Formula  Symmetry  System  Functional  Remark  Result
silver metaborate (AgBO₂)  I4̄2d, No. 122  (110) face, 14.8 Å thick layer  DFT-LDA  -  electron affinity 4.80 eV
Cu₃Sn  P6₃/mmc, No. 194  Sn-site Ta, sublattice concentration 1/6  DFT-LDA  doubtful: it includes the strain energy of another functional's geometry  substitution energy 1.38 eV